Computed values

a-InGaZnO4 at a low density of 4.75 g/cm³, O atom (bonded to 2 Ga and 2 Zn; 3.78 Å from the defect) at interstitial H (charge +1; as a hydroxyl; nearest metals Ga at 2.4 Å, Ga at 2.6 Å, Zn at 2.7 Å, Zn at 2.9 Å and In at 3.2 Å)
functional: LAK on r2SCAN geometries
remark: such values missed their lab check; a learned potential made the glass
nuclear quadrupole coupling constant C_Q of ¹⁷O: -2.92 MHz

amorphous In-Ga-Zn-O (In:Ga:Zn = 4:1:1), O atom (bonded to 2 In and 1 Ga; 3.50 Å from the defect) at interstitial H (charge +1; as a hydroxyl; nearest metals In at 2.5 Å, In at 2.6 Å, In at 2.8 Å, Ga at 3.1 Å and In at 3.1 Å)
functional: LAK on r2SCAN geometries
remark: such values missed their lab check; a learned potential made the glass
nuclear quadrupole coupling constant C_Q of ¹⁷O: 4.40 MHz

amorphous In-Ga-Zn oxide (In:Ga:Zn = 2:1:1), O atom (bonded to 2 In, 1 Ga and 1 Zn at 1.89 to 2.49 Å), defect-free, quenched sample 7
functional: r²SCAN
remark: such values missed their lab check; a learned potential made the glass
nuclear quadrupole coupling constant C_Q of ¹⁷O: 5.00 MHz
quadrupole asymmetry parameter η: 0.34

amorphous In-Ga-Zn-O (In:Ga:Zn = 5:1:6), O atom (bonded to 2 In and 1 Ga at 1.85 to 2.26 Å), non-defective cell, melt-quench realization 3
functional: r2SCAN with semicore states
remark: such values missed their lab check; a learned potential made the glass
nuclear quadrupole coupling constant C_Q of ¹⁷O: -4.92 MHz

amorphous indium-gallium oxide (1:2 In:Ga), O atom (bonded to 2 In and 1 Ga at 1.83 to 2.13 Å), non-defective cell, melt-quench realization 1
functional: r²SCAN
remark: such values missed their lab check; a learned potential made the glass
nuclear quadrupole coupling constant C_Q of ¹⁷O: 5.88 MHz
quadrupole asymmetry parameter η: 0.29

amorphous Ga2O3, O atom (bonded to 3 Ga; 3.22 Å from the defect) at an O vacancy holding one H (charge -1; as H on metal; the missing O was bonded to 3 Ga; nearest metals Ga at 1.5 Å, Ga at 1.7 Å, Ga at 2.2 Å, Ga at 2.9 Å and Ga at 3.4 Å)
functional: LAK on r2SCAN geometries
remark: such values missed their lab check; a learned potential made the glass; metals trap two of the electrons, and in HSE06 such forms are almost never as stable as charge +1; includes a lasting rearrangement of the glass
nuclear quadrupole coupling constant C_Q of ¹⁷O: 5.79 MHz

amorphous In-Ga-Zn oxide (In:Ga:Zn = 2:3:1), O atom (bonded to 4 In; 3.19 Å from the defect) at interstitial H (charge -1; as a hydroxyl; nearest metals Ga at 2.3 Å, Ga at 2.4 Å, Ga at 2.5 Å, In at 2.5 Å and In at 2.8 Å)
functional: HSE06 on r2SCAN geometries
remark: such values missed their lab check; a learned potential made the glass; it may ionize in a larger cell; metals trap two of the electrons, and in HSE06 such forms are almost never as stable as charge +1; the sign means little, as η is near 1
nuclear quadrupole coupling constant C_Q of ¹⁷O: 2.08 MHz

amorphous In-Ga-Zn-O (In:Ga:Zn = 2:1:3), O atom (bonded to 4 In; 3.93 Å from the defect) at an O vacancy (charge 0; the missing O was bonded to 1 In, 1 Ga and 2 Zn; nearest metals Ga at 1.7 Å, In at 1.9 Å, Zn at 2.0 Å, Zn at 2.6 Å and Ga at 2.8 Å)
functional: HSE06 on r2SCAN geometries
remark: such values missed their lab check; a learned potential made the glass; it may ionize in a larger cell
nuclear quadrupole coupling constant C_Q of ¹⁷O: -1.46 MHz

amorphous In-Ga-Zn-O (In:Ga:Zn = 1:1:2), O atom (bonded to 2 In and 2 Zn; 3.24 Å from the defect) at interstitial H (charge +1; as a hydroxyl; nearest metals Zn at 2.3 Å, Zn at 2.5 Å, Ga at 2.5 Å, In at 2.9 Å and Ga at 3.0 Å)
functional: r²SCAN
remark: such values missed their lab check; a learned potential made the glass; the sign means little, as η is near 1
nuclear quadrupole coupling constant C_Q of ¹⁷O: -1.63 MHz
quadrupole asymmetry parameter η: 0.96

amorphous indium-gallium oxide (1:1 In:Ga), O atom (bonded to 2 In and 1 Ga; 3.91 Å from the defect) at interstitial H (charge -1; as H on metal; nearest metals Ga at 1.5 Å, In at 1.9 Å, In at 3.1 Å, Ga at 3.2 Å and Ga at 3.2 Å)
functional: HSE06 on r2SCAN geometries
remark: such values missed their lab check; a learned potential made the glass; usually not the lowest form at this charge
nuclear quadrupole coupling constant C_Q of ¹⁷O: 5.68 MHz

amorphous indium-zinc oxide (1:3 In:Zn), O atom (bonded to 2 In and 2 Zn at 1.95 to 2.08 Å), non-defective cell, melt-quench realization 3
functional: HSE06 on r2SCAN geometries
remark: such values missed their lab check; a learned potential made the glass
nuclear quadrupole coupling constant C_Q of ¹⁷O: 3.75 MHz

amorphous In-Ga-Zn-O (In:Ga:Zn = 2:2:1), O atom (bonded to 1 In and 2 Ga; 3.66 Å from the defect) at interstitial H (charge -1; as a hydroxyl; nearest metals Ga at 2.4 Å, Zn at 2.4 Å, Ga at 2.6 Å, In at 2.8 Å and Zn at 2.9 Å)
functional: HSE06 on r2SCAN geometries
remark: such values missed their lab check; a learned potential made the glass; it may ionize in a larger cell; metals trap two of the electrons, and in HSE06 such forms are almost never as stable as charge +1
nuclear quadrupole coupling constant C_Q of ¹⁷O: 4.54 MHz